First-principles data

ordered Sn0.125Ge0.25Si0.625 [I-42m], V_Ge (q = 0) defect, 32-atom cell, from the pure elements | MACE-MPA-0 (machine-learned potential) | formation energy: 2.54 eV